| crystal | space group | theory | hole effective mass in the ab plane [m₀] | hole eff. mass (c direction) [m₀] |
|---|---|---|---|---|
| BiCrSbO$_6$ | P4$_2$nm, no. 102 | r2SCAN+U | 2.7 | 4.1 |